Relaxed structures from a DFT study of Cl on O's site in a stack of amorphous Al2O3 between Ru(0001) electrodes

They can include metastable forms and reference structures, such as a clean host or a free molecule. Learned potentials proposed many of the starting structures, and made any amorphous part.

A periodic cell (Al56ClO83Ru75), relaxed in r2SCAN:
215
Lattice="9.7515 0 0 0.3751 9.7442 0 0.039 -0.5959 27.3026" pbc="T T T"
Ru 9.283 4.24 0.038
Ru 2.076 4.976 0.047
Ru 4.717 5.531 0.011
Ru 7.419 6.239 0.025
Ru 2.884 7.525 0.047
Ru 8.155 8.852 0.017
Ru 3.273 0.381 0.065
Ru 5.88 0.998 0.085
Ru 8.505 1.666 0.052
Ru 1.38 2.332 0.063
Ru 3.95 2.934 0.057
Ru 10.013 6.813 0.066
Ru 5.455 8.168 0.066
Ru 7.369 0.584 2.111
Ru 0.231 1.226 2.089
Ru 5.48 2.557 2.113
Ru 8.1 3.184 2.08
Ru 3.601 4.477 2.124
Ru 6.242 5.132 2.062
Ru 8.865 5.782 2.121
Ru 1.731 6.443 2.111
Ru 4.351 7.064 2.1
Ru 6.991 7.735 2.087
Ru 9.617 8.378 2.091
Ru 2.479 9.04 2.088
Ru 5.108 9.675 2.106
Ru 2.859 1.897 2.15
Ru 0.957 3.825 2.156
Ru 3.214 0.376 4.248
Ru 8.481 1.684 4.249
Ru 4.738 5.575 4.234
Ru 9.954 6.879 4.248
Ru 2.851 7.541 4.231
Ru 5.474 8.169 4.239
Ru 8.11 8.825 4.245
Ru 5.851 1.04 4.254
Ru 1.35 2.312 4.277
Ru 3.982 2.973 4.251
Ru 6.599 3.625 4.252
Ru 9.206 4.271 4.264
Ru 2.092 4.921 4.252
Ru 7.34 6.221 4.253
Ru 0.971 9.473 4.264
Ru 1.694 6.462 6.341
Ru 4.706 -0.056 6.353
Ru 7.329 0.614 6.389
Ru 0.196 1.248 6.424
Ru 2.831 1.886 6.43
Ru 5.48 2.537 6.395
Ru 0.932 3.838 6.409
Ru 3.591 4.501 6.373
Ru 6.207 5.126 6.401
Ru 8.833 5.794 6.415
Ru 4.333 7.08 6.388
Ru 6.95 7.734 6.406
Ru 9.588 8.388 6.403
Ru 2.456 9.053 6.414
Ru 8.077 3.199 6.452
Ru 5.781 0.982 8.446
Ru 3.944 3.023 8.418
Ru 2.088 4.969 8.402
Ru 4.689 5.6 8.434
Ru 2.788 7.491 8.43
Ru 8.109 8.798 8.43
Ru 3.215 0.365 8.485
Ru 8.449 1.625 8.483
Ru 1.349 2.312 8.492
Ru 6.516 3.621 8.532
Ru 9.225 4.334 8.507
Ru 7.324 6.225 8.452
Ru 9.944 6.888 8.487
Ru 5.421 8.194 8.467
Ru 0.985 9.464 8.452
O 4.689 -0.037 9.995
O 8.521 1.292 10.541
O 6.122 3.491 10.631
Al 2.496 4.107 10.614
Al 8.032 7.553 10.826
O 1.428 2.608 11.042
Al 9.428 2.664 11.103
O 8.934 4.41 11.066
Al 7.155 4.706 11.267
O 6.717 6.398 11.383
O 7.185 8.961 11.489
Al 5.128 0.05 11.755
O 3.724 3.491 11.773
O 1.923 5.221 11.94
Al 7.762 0.682 12.028
Al 9.954 5.513 12.107
O 9.196 7.093 12.17
Al 5.385 2.967 12.319
O 3.745 0.985 12.445
O 6.192 1.404 12.39
Al 2.346 1.997 12.449
O 8.983 2.252 12.791
Al 5.81 7.053 12.789
O 4.894 8.535 12.937
O 6.835 4.061 12.973
Al 3.213 4.607 13.205
O 4.716 5.731 13.164
O 8.635 -0.219 13.283
O 1.536 0.652 13.341
O 9.522 4.775 13.668
Al 3.153 -0.156 13.814
O 2.195 3.11 13.825
Al 8.758 7.914 13.931
O 7.122 7.127 14.038
Al 9.693 0.963 14.067
O 4.635 3.441 14.148
Al 8.271 3.467 14.072
Al 5.79 4.809 14.486
O 2.513 5.477 14.64
Al 0.758 5.51 14.926
O 0.35 7.23 14.932
O 2.928 8.285 14.871
O 8.517 1.974 15.12
O 3.694 0.948 15.339
Al 3.13 2.668 15.261
Al 3.579 6.719 15.34
O 7.314 4.389 15.357
O 5.277 6.271 15.545
O 0.337 0.123 15.659
O 7.899 8.834 15.675
Al 6.663 7.515 15.789
Al 1.44 8.236 16.107
Al 7.903 0.728 16.282
O 9.811 4.712 16.292
O 1.666 2.612 16.556
Al 4.624 0.457 16.773
O 6.249 1.274 16.776
O 2.618 6.831 16.836
Cl 4.204 3.82 16.869
O 5.414 8.478 16.856
Al 0.879 1.114 17.044
Al 8.038 4.772 16.951
O 7.488 6.526 17.2
O 1.885 -0.17 17.674
Al 0.861 3.9 17.659
O 0.397 7.868 17.677
O 8.954 1.193 17.78
O 6.793 3.863 17.946
Al 5.904 2.308 18.179
Al 8.643 7.349 18.343
O 4.354 1.287 18.397
Al 3.068 6.152 18.356
Al 5.751 7.738 18.423
O 9.094 4.683 18.503
O 4.862 6.163 18.588
O 2.126 4.725 18.747
O 7.35 8.44 18.894
Al 1.515 8.569 18.903
O 0.762 2.637 19.062
Al 5.846 4.806 19.095
O 6.989 1.386 19.525
Al 8.927 1.84 19.538
O 2.669 7.368 19.552
O 5.213 3.31 19.782
O 5.114 8.668 19.775
Al 3.668 1.401 20.048
O 9.043 6.745 19.99
Al 1.62 3.747 20.134
Al 6.295 -0.207 20.187
Al 8.664 5 20.2
O 0.489 8.977 20.246
O 6.814 5.516 20.367
O 2.524 0.15 20.518
O 8.101 3.285 20.627
Al 6.388 2.533 20.832
Al 3.663 8.197 20.781
O 2.84 2.806 20.967
O 5.096 1.025 21.17
O 9.563 1.467 21.241
O 0.544 4.646 21.22
Al 9.016 8.002 21.24
Al 1.01 0.11 21.647
O 7.731 9.228 21.564
O 4.856 7.211 21.831
Al 6.343 6.212 21.942
O 2.539 8.164 22.275
Al 8.574 2.432 22.381
O 7.974 6.767 22.405
O 6.715 2.487 22.533
O 9.919 8.699 22.706
Al 2.736 2.667 22.754
Al 5.043 0.831 22.991
O 1.767 1.231 23.018
Al 0.621 4.733 23.003
O 5.973 5.029 23.157
Al 8.02 -0.216 23.42
O 4.328 2.393 23.399
Al 4.144 7.698 23.411
O 9.076 3.718 23.508
O 2.19 4.141 23.524
O 3.819 -0.267 23.697
Al 1.486 7.692 23.696
O 8.72 1.332 23.826
O 0.415 6.269 23.801
O 6.324 0.176 23.898
Al 5.73 3.416 23.856
Al 8.476 6.664 24.118
O 2.972 6.661 24.241
O 5.638 7.402 24.37
Al 2.327 0.383 24.487
O 8.261 8.278 24.759
Al 8.552 2.682 25.042
Al 2.894 5.049 25.03
Al 5.895 5.767 24.966
O 1.598 8.887 24.983
O 4.621 4.518 25.086
O 6.798 2.97 25.162
O 7.625 5.634 25.192
Al 6.51 8.751 25.224
O 2.815 1.357 25.832
Ru 6.656 2.992 27.296
Ru 1.053 8.84 27.264

A periodic cell (Al56ClO83Ru75), relaxed in r2SCAN:
215
Lattice="9.7515 0 0 0.3751 9.7442 0 0.039 -0.5959 27.3026" pbc="T T T"
Ru 8.487 1.65 0.045
Ru 9.26 4.217 0.03
Ru 4.686 5.501 0.009
Ru 7.398 6.218 0.021
Ru 2.864 7.506 0.041
Ru 8.128 8.83 0.014
Ru 3.254 0.361 0.064
Ru 5.865 0.981 0.085
Ru 1.356 2.314 0.065
Ru 3.927 2.917 0.054
Ru 2.054 4.953 0.06
Ru 9.995 6.794 0.063
Ru 5.431 8.163 0.074
Ru 7.359 0.57 2.107
Ru 0.215 1.21 2.09
Ru 5.466 2.544 2.112
Ru 8.086 3.169 2.075
Ru 3.591 4.461 2.126
Ru 6.227 5.119 2.061
Ru 8.849 5.768 2.115
Ru 1.717 6.432 2.111
Ru 4.333 7.047 2.102
Ru 6.978 7.721 2.085
Ru 9.601 8.363 2.091
Ru 2.466 9.026 2.085
Ru 5.097 9.659 2.104
Ru 2.849 1.883 2.152
Ru 0.94 3.812 2.158
Ru 2.088 4.913 4.249
Ru 4.735 5.566 4.239
Ru 9.95 6.866 4.246
Ru 2.849 7.53 4.235
Ru 5.467 8.159 4.241
Ru 8.104 8.818 4.247
Ru 3.212 0.365 4.252
Ru 5.849 1.032 4.258
Ru 8.476 1.676 4.252
Ru 1.344 2.302 4.274
Ru 3.979 2.964 4.256
Ru 6.594 3.619 4.255
Ru 9.198 4.262 4.265
Ru 7.336 6.211 4.255
Ru 0.969 9.463 4.265
Ru 1.695 6.451 6.342
Ru 4.714 -0.062 6.366
Ru 7.334 0.61 6.393
Ru 0.198 1.243 6.427
Ru 2.835 1.877 6.417
Ru 5.485 2.531 6.396
Ru 0.939 3.83 6.399
Ru 3.592 4.494 6.381
Ru 6.215 5.123 6.415
Ru 8.83 5.79 6.423
Ru 4.337 7.077 6.392
Ru 6.951 7.735 6.395
Ru 9.591 8.381 6.39
Ru 2.463 9.047 6.419
Ru 8.082 3.193 6.464
Ru 3.946 3.019 8.418
Ru 2.095 4.963 8.405
Ru 4.685 5.582 8.44
Ru 2.798 7.487 8.432
Ru 8.131 8.797 8.43
Ru 3.234 0.367 8.496
Ru 5.789 0.976 8.463
Ru 8.469 1.621 8.508
Ru 1.352 2.311 8.473
Ru 6.53 3.626 8.54
Ru 9.251 4.33 8.523
Ru 7.326 6.219 8.467
Ru 9.957 6.889 8.479
Ru 5.431 8.207 8.475
Ru 0.985 9.464 8.456
O 4.744 -0.015 10.067
O 8.576 1.341 10.593
O 6.282 3.585 10.643
Al 2.717 4.079 10.611
Al 8.205 7.721 10.797
O 9.172 4.466 10.996
Al 7.393 4.842 11.04
Al 9.595 2.687 11.088
O 1.597 2.7 11.222
O 6.881 6.521 11.188
O 7.193 8.938 11.731
Al 5.108 0.182 11.831
O 2.117 5.329 11.826
O 3.936 3.558 11.912
Al 7.808 0.76 12.079
Al 0.388 5.605 12.059
O 9.32 7.168 12.153
O 6.22 1.516 12.392
Al 5.693 3.215 12.377
O 3.613 0.924 12.483
Al 2.576 2.284 12.63
Al 6.015 7.311 12.584
O 9.104 2.345 12.793
O 7.19 4.342 12.817
O 4.944 5.871 12.953
Al 3.356 4.943 13.142
O 5.018 8.66 13.114
O 8.835 -0.125 13.243
O 9.771 4.876 13.657
Al 8.791 8.028 13.943
Al 3.293 -0.034 14.006
O 1.702 1.241 13.951
O 2.628 3.468 13.957
Al 8.467 3.628 13.966
O 7.197 7.009 13.989
Al 9.696 1.109 14.179
Al 6.168 5.292 14.205
O 5.394 3.591 14.28
O 2.598 5.876 14.459
Al 0.892 5.721 14.951
O 0.345 7.389 14.982
O 2.888 8.493 15.001
O 8.476 2.148 15.085
Al 2.599 2.391 15.327
O 7.452 4.497 15.304
O 3.771 1.046 15.433
Al 3.605 6.935 15.43
O 7.8 8.976 15.433
O 5.305 6.442 15.472
O 0.108 0.221 15.789
Al 6.643 7.672 15.79
Al 6.036 3.278 15.988
Al 7.884 0.812 16.212
Al 1.372 8.379 16.245
O 9.9 4.926 16.314
O 6.229 1.556 16.43
O 1.338 2.591 16.549
Cl 3.902 3.802 16.699
Al 4.725 0.675 16.912
Al 8.088 4.99 16.93
O 2.562 6.863 16.856
O 5.478 8.629 16.905
O 7.575 6.705 17.096
Al 0.653 1.155 17.301
O 6.58 4.129 17.537
O 1.711 -0.168 17.7
Al 0.733 3.932 17.664
O 8.7 1.176 17.827
O 0.349 7.886 17.756
O 4.11 1.209 18.418
Al 2.965 6.113 18.373
Al 8.589 7.436 18.417
O 8.96 4.598 18.468
O 4.762 6.148 18.498
Al 5.632 7.747 18.454
O 2.018 4.66 18.739
O 0.635 2.526 18.991
Al 5.714 4.695 18.972
O 7.236 8.386 18.993
Al 1.472 8.587 19.026
Al 8.716 1.786 19.588
O 2.556 7.288 19.6
O 7.011 1.221 19.802
O 4.995 8.597 19.841
Al 3.552 1.278 20.025
O 5.047 3.471 19.972
O 9.024 6.692 19.988
Al 1.519 3.619 20.106
Al 8.556 4.975 20.177
O 6.743 5.535 20.202
Al 6.184 -0.258 20.293
O 10.065 8.968 20.276
O 2.337 0.024 20.484
O 7.988 3.297 20.619
Al 6.228 2.499 20.733
Al 3.567 8.096 20.829
O 2.691 2.664 20.961
O 4.922 0.929 21.207
O 0.471 4.566 21.179
O 9.496 1.49 21.26
Al 8.913 7.919 21.275
Al 0.864 0.106 21.663
O 7.581 9.061 21.699
Al 6.26 6.084 21.834
O 4.781 7.098 21.862
Al 8.427 2.418 22.345
O 2.492 8.054 22.328
O 7.916 6.59 22.359
O 6.584 2.41 22.483
Al 2.65 2.593 22.737
O 9.849 8.649 22.726
Al 4.967 0.778 23.004
O 1.693 1.15 23.039
Al 0.544 4.674 22.954
O 5.915 4.958 23.135
Al 7.916 -0.256 23.421
O 4.224 2.329 23.439
Al 4.071 7.613 23.434
O 8.98 3.687 23.489
O 2.109 4.079 23.509
O 3.76 -0.349 23.725
Al 1.412 7.639 23.723
O 8.619 1.301 23.803
Al 5.659 3.331 23.805
O 0.355 6.205 23.788
O 6.237 0.177 23.982
Al 8.408 6.582 24.074
O 2.896 6.614 24.326
O 5.553 7.326 24.426
Al 2.276 0.316 24.496
O 8.174 8.198 24.719
Al 5.859 5.666 24.889
Al 8.478 2.65 25.006
Al 2.819 4.969 25.014
O 1.524 8.842 25.017
O 6.728 2.958 25.146
O 4.557 4.479 25.099
O 7.574 5.589 25.201
Al 6.447 8.678 25.221
O 2.778 1.293 25.848
Ru 6.63 2.977 27.289
Ru 1.03 8.821 27.259

A periodic cell (Al56O84Ru75), relaxed in r2SCAN:
215
Lattice="9.7515 0 0 0.3751 9.7442 0 0.039 -0.5959 27.3026" pbc="T T T"
Ru 8.492 1.69 0.046
Ru 9.27 4.257 0.033
Ru 4.699 5.541 0.009
Ru 7.407 6.257 0.028
Ru 2.871 7.545 0.043
Ru 8.14 8.873 0.014
Ru 3.259 0.399 0.066
Ru 5.868 1.017 0.083
Ru 1.365 2.354 0.062
Ru 3.936 2.957 0.054
Ru 2.062 4.998 0.054
Ru 10.001 6.834 0.066
Ru 5.436 8.202 0.066
Ru 7.357 0.607 2.109
Ru 0.218 1.248 2.087
Ru 5.468 2.581 2.111
Ru 8.088 3.207 2.074
Ru 3.59 4.501 2.124
Ru 6.229 5.155 2.061
Ru 8.852 5.806 2.119
Ru 1.719 6.467 2.113
Ru 4.338 7.088 2.099
Ru 6.979 7.758 2.086
Ru 9.604 8.4 2.092
Ru 2.465 9.062 2.088
Ru 5.097 9.697 2.102
Ru 2.847 1.921 2.151
Ru 0.943 3.848 2.155
Ru 3.203 0.401 4.248
Ru 8.47 1.71 4.247
Ru 6.589 3.65 4.25
Ru 4.728 5.601 4.237
Ru 2.841 7.564 4.232
Ru 5.462 8.194 4.24
Ru 8.098 8.85 4.245
Ru 5.84 1.065 4.254
Ru 1.339 2.338 4.278
Ru 3.971 2.999 4.253
Ru 9.196 4.297 4.264
Ru 2.079 4.945 4.253
Ru 7.329 6.246 4.256
Ru 9.941 6.905 4.251
Ru 0.959 9.499 4.266
Ru 1.684 6.486 6.344
Ru 4.697 -0.031 6.354
Ru 7.319 0.642 6.39
Ru 0.187 1.274 6.423
Ru 2.822 1.911 6.431
Ru 5.474 2.565 6.398
Ru 0.924 3.867 6.414
Ru 3.576 4.53 6.378
Ru 6.196 5.149 6.4
Ru 8.824 5.819 6.424
Ru 4.322 7.106 6.394
Ru 6.94 7.759 6.414
Ru 9.577 8.414 6.414
Ru 2.445 9.078 6.417
Ru 8.068 3.227 6.45
Ru 5.773 1.011 8.448
Ru 3.935 3.049 8.417
Ru 2.082 4.992 8.415
Ru 4.679 5.628 8.44
Ru 2.776 7.514 8.434
Ru 8.093 8.828 8.437
Ru 3.205 0.39 8.488
Ru 8.444 1.654 8.479
Ru 1.349 2.336 8.492
Ru 6.512 3.643 8.531
Ru 9.217 4.36 8.516
Ru 7.311 6.26 8.454
Ru 9.927 6.919 8.493
Ru 5.412 8.215 8.468
Ru 0.978 9.495 8.458
O 4.69 -0.027 9.977
O 8.572 1.324 10.521
O 6.171 3.523 10.597
Al 2.538 4.098 10.641
Al 8.076 7.533 10.866
O 8.983 4.411 11.043
O 1.478 2.606 11.064
Al 9.484 2.67 11.141
Al 7.203 4.699 11.308
O 6.744 6.392 11.393
O 7.241 8.99 11.391
Al 5.158 0.042 11.749
O 3.779 3.49 11.768
Al 7.807 0.684 12.009
O 1.963 5.204 11.953
Al 0.247 5.51 12.13
O 9.239 7.077 12.156
O 6.231 1.399 12.345
O 3.78 0.966 12.446
Al 5.42 2.96 12.365
Al 2.388 1.986 12.502
O 9.017 2.23 12.796
Al 5.833 7.017 12.826
O 4.952 8.519 12.914
O 6.896 4.036 12.96
Al 3.253 4.563 13.244
O 4.741 5.712 13.22
O 8.645 -0.234 13.271
O 1.551 0.625 13.313
O 9.565 4.745 13.669
Al 3.176 -0.161 13.841
O 2.291 3.077 13.891
Al 9.722 0.927 14.079
O 4.723 3.394 14.102
Al 8.304 3.447 14.082
O 7.143 7.13 14.066
Al 8.753 7.97 14.063
Al 5.783 4.756 14.574
O 2.532 5.445 14.659
Al 0.777 5.49 14.948
O 2.977 8.238 14.865
O 0.367 7.213 14.959
O 8.523 1.94 15.118
O 3.684 0.905 15.333
O 7.345 4.358 15.347
Al 3.24 2.707 15.412
Al 3.605 6.673 15.36
O 0.411 0.081 15.621
O 5.297 6.219 15.605
O 7.899 8.862 15.672
Al 6.668 7.501 15.817
Al 1.488 8.217 16.13
Al 7.812 0.784 16.322
O 9.81 4.688 16.297
O 1.663 2.587 16.584
O 4.218 3.502 16.643
Al 4.579 0.411 16.785
O 6.159 1.324 16.753
O 2.633 6.805 16.846
O 5.43 8.452 16.872
Al 0.881 1.078 17.017
Al 8.024 4.769 16.95
O 7.532 6.53 17.164
Al 5.373 2.7 17.645
O 1.878 -0.223 17.659
O 8.954 1.156 17.748
Al 0.857 3.851 17.65
O 0.407 7.83 17.694
O 6.66 3.958 17.852
O 4.231 1.328 18.328
Al 3.055 6.122 18.369
Al 8.66 7.299 18.356
Al 5.737 7.711 18.443
O 9.053 4.663 18.494
O 4.84 6.144 18.596
O 2.148 4.667 18.722
O 7.346 8.348 18.938
Al 1.508 8.549 18.916
O 0.722 2.616 19.071
Al 5.835 4.811 19.129
Al 8.908 1.761 19.533
O 2.655 7.341 19.575
O 7.152 1.24 19.694
O 5.163 3.312 19.733
O 5.1 8.674 19.763
Al 3.667 1.387 20.007
O 9.085 6.71 20.012
Al 1.613 3.71 20.12
Al 6.324 -0.247 20.206
Al 8.67 4.975 20.2
O 0.47 8.982 20.253
O 6.82 5.531 20.367
O 2.51 0.137 20.517
O 8.087 3.3 20.63
Al 6.383 2.48 20.704
Al 3.664 8.195 20.779
O 2.829 2.781 20.965
O 5.073 1.002 21.142
O 0.56 4.626 21.219
O 9.58 1.479 21.261
Al 9.031 7.968 21.252
Al 1.002 0.129 21.642
O 7.694 9.115 21.635
O 4.886 7.223 21.846
Al 6.363 6.21 21.936
Al 8.533 2.446 22.333
O 2.563 8.144 22.296
O 8.007 6.691 22.43
O 6.664 2.474 22.466
Al 2.726 2.658 22.739
O 9.931 8.683 22.718
Al 5.057 0.844 22.953
O 1.767 1.222 23.032
Al 0.61 4.725 22.993
O 5.956 5.034 23.162
Al 8.005 -0.224 23.396
O 4.311 2.387 23.409
Al 4.145 7.702 23.411
O 9.048 3.723 23.495
O 2.178 4.127 23.533
O 3.838 -0.264 23.702
Al 1.493 7.691 23.703
O 8.688 1.337 23.798
Al 5.735 3.392 23.799
O 0.436 6.253 23.838
O 6.318 0.201 23.912
Al 8.496 6.654 24.136
O 2.98 6.666 24.271
O 5.616 7.399 24.426
Al 2.347 0.38 24.483
O 8.25 8.276 24.756
Al 5.897 5.737 24.917
Al 8.533 2.681 25
Al 2.881 5.041 25.015
O 1.61 8.889 25
O 6.784 2.991 25.142
O 4.609 4.528 25.114
O 7.617 5.646 25.216
Al 6.507 8.766 25.208
O 2.806 1.355 25.848
Ru 6.644 3.014 27.285
Ru 1.041 8.86 27.259

A periodic cell (Al56ClO83Ru75), relaxed in HSE06:
215
Lattice="9.7515 0 0 0.3751 9.7442 0 0.039 -0.5959 27.3026" pbc="T T T"
Ru 6.623 3.613 0.026
Ru 4.703 5.528 0.042
Ru 8.158 8.874 0.044
Ru 1.014 9.468 0.019
Ru 3.27 0.407 0.114
Ru 5.882 1.009 0.137
Ru 8.487 1.679 0.101
Ru 1.399 2.338 0.119
Ru 3.93 2.935 0.11
Ru 9.274 4.247 0.081
Ru 2.071 5.01 0.096
Ru 7.425 6.253 0.067
Ru 10.002 6.804 0.11
Ru 2.894 7.538 0.097
Ru 5.427 8.207 0.114
Ru 7.368 0.596 2.13
Ru 0.227 1.241 2.108
Ru 5.479 2.577 2.135
Ru 8.098 3.2 2.095
Ru 3.6 4.49 2.148
Ru 6.238 5.146 2.079
Ru 8.864 5.791 2.141
Ru 1.731 6.46 2.126
Ru 4.349 7.076 2.115
Ru 6.989 7.752 2.105
Ru 9.611 8.39 2.103
Ru 2.474 9.058 2.11
Ru 5.108 9.69 2.124
Ru 2.86 1.914 2.183
Ru 0.953 3.841 2.177
Ru 3.206 0.386 4.242
Ru 5.858 1.059 4.249
Ru 8.484 1.693 4.239
Ru 6.597 3.639 4.246
Ru 2.086 4.933 4.247
Ru 4.743 5.59 4.227
Ru 7.34 6.235 4.245
Ru 9.955 6.888 4.241
Ru 2.852 7.556 4.228
Ru 5.475 8.176 4.231
Ru 8.112 8.837 4.237
Ru 1.351 2.325 4.279
Ru 3.988 2.981 4.251
Ru 9.207 4.282 4.265
Ru 0.967 9.488 4.263
Ru 4.706 -0.048 6.318
Ru 3.589 4.51 6.35
Ru 1.696 6.466 6.316
Ru 7.33 0.626 6.363
Ru 0.191 1.26 6.399
Ru 2.83 1.893 6.404
Ru 5.49 2.547 6.367
Ru 8.078 3.206 6.421
Ru 0.936 3.846 6.384
Ru 6.213 5.136 6.368
Ru 8.833 5.799 6.394
Ru 4.335 7.085 6.36
Ru 6.95 7.739 6.375
Ru 9.59 8.393 6.376
Ru 2.454 9.063 6.386
Ru 3.249 0.364 8.405
Ru 5.762 0.972 8.386
Ru 8.455 1.617 8.438
Ru 1.342 2.314 8.446
Ru 3.953 3.033 8.36
Ru 2.11 4.971 8.359
Ru 4.679 5.591 8.371
Ru 7.353 6.212 8.398
Ru 9.916 6.886 8.422
Ru 2.811 7.487 8.369
Ru 5.405 8.231 8.395
Ru 8.127 8.807 8.371
Ru 0.954 9.474 8.393
Ru 6.517 3.649 8.486
Ru 9.225 4.354 8.459
O 4.684 -0.049 9.932
O 8.52 1.268 10.487
O 6.111 3.508 10.58
Al 2.473 4.076 10.578
Al 8.029 7.52 10.809
O 1.42 2.564 11.005
O 8.943 4.382 11.048
Al 9.419 2.635 11.066
Al 7.166 4.699 11.209
O 6.698 6.379 11.343
O 7.171 8.936 11.437
Al 5.105 0.015 11.702
O 3.708 3.445 11.741
O 1.902 5.171 11.922
Al 7.742 0.655 11.968
Al 9.939 5.472 12.12
Al 5.398 2.971 12.244
O 9.174 7.044 12.165
O 6.164 1.386 12.307
O 3.71 0.914 12.411
Al 2.343 1.962 12.421
O 8.957 2.214 12.751
Al 5.786 7.01 12.752
O 6.841 4.044 12.933
O 4.875 8.49 12.892
O 4.697 5.677 13.114
O 8.62 -0.258 13.222
Al 3.19 4.573 13.176
O 1.524 0.636 13.348
O 9.524 4.715 13.686
Al 3.138 -0.21 13.79
O 2.231 3.065 13.81
Al 9.663 0.919 14.019
Al 8.249 3.427 14.044
O 7.086 7.071 14.008
Al 8.709 7.907 13.954
O 4.665 3.401 14.116
Al 5.79 4.8 14.443
O 2.475 5.438 14.623
O 2.883 8.25 14.863
Al 0.723 5.459 14.956
O 10.046 7.169 14.964
O 8.521 1.939 15.089
Al 3.249 2.603 15.179
O 3.755 0.88 15.309
O 7.309 4.372 15.338
Al 3.534 6.685 15.322
O 5.228 6.255 15.488
O 0.255 0.048 15.633
O 7.858 8.817 15.565
Al 6.618 7.499 15.752
Al 1.392 8.17 16.145
Al 7.933 0.67 16.25
O 9.819 4.633 16.372
O 1.743 2.493 16.527
Al 4.663 0.42 16.771
O 6.288 1.224 16.784
Cl 4.226 3.778 16.835
O 2.607 6.778 16.837
Al 7.979 4.801 16.95
O 5.434 8.451 16.87
Al 0.859 1.033 16.979
O 7.362 6.551 17.153
Al 1.086 3.814 17.546
O 1.812 -0.265 17.637
O 0.353 7.758 17.727
O 8.982 1.159 17.77
O 6.823 3.812 17.963
Al 5.935 2.262 18.178
O 4.37 1.273 18.383
Al 3.111 6.165 18.371
Al 5.858 7.655 18.4
O 8.862 5.155 18.539
Al 8.69 7.033 18.464
O 4.894 6.107 18.61
O 2.16 4.718 18.728
Al 1.453 8.509 18.911
O 0.613 2.832 18.998
O 7.438 8.272 18.997
Al 5.898 4.768 19.146
O 7.015 1.336 19.518
Al 8.92 1.834 19.527
O 2.686 7.379 19.562
O 5.166 8.633 19.738
O 5.235 3.257 19.788
Al 3.733 1.444 20.055
Al 1.581 3.782 20.132
Al 6.345 -0.275 20.183
O 9.162 6.763 20.234
Al 8.644 5.049 20.302
O 0.527 9.049 20.276
O 2.595 0.194 20.538
O 6.797 5.519 20.458
O 8.095 3.29 20.579
Al 6.416 2.48 20.842
Al 3.697 8.237 20.771
O 2.818 2.833 20.941
O 5.132 1.02 21.185
O 9.628 1.542 21.232
O 0.536 4.625 21.263
Al 9.047 8.1 21.308
O 7.391 -0.428 21.598
Al 1.07 0.153 21.661
O 4.863 7.281 21.876
Al 6.33 6.264 22.01
O 2.541 8.225 22.288
Al 8.607 2.461 22.394
O 6.748 2.539 22.539
O 7.905 6.878 22.513
Al 2.743 2.71 22.746
O 9.931 8.769 22.761
Al 5.043 0.85 23.006
O 1.791 1.273 23.046
Al 0.627 4.774 23.042
O 5.95 5.075 23.218
O 4.345 2.433 23.377
Al 8.026 -0.169 23.479
O 9.074 3.762 23.525
O 2.197 4.171 23.546
Al 4.137 7.744 23.45
O 3.822 -0.226 23.739
Al 1.488 7.739 23.718
O 0.399 6.321 23.815
O 6.323 0.204 23.924
O 8.727 1.385 23.855
Al 5.745 3.443 23.872
O 2.96 6.689 24.248
Al 8.466 6.725 24.185
Al 2.329 0.421 24.528
O 5.607 7.437 24.458
O 8.264 8.339 24.849
Al 5.891 5.788 25.009
O 1.615 8.914 25.024
Al 8.546 2.747 25.066
Al 2.892 5.087 25.067
O 6.793 3.012 25.194
O 4.613 4.549 25.152
O 7.619 5.688 25.256
Al 6.493 8.803 25.269
O 2.82 1.362 25.897
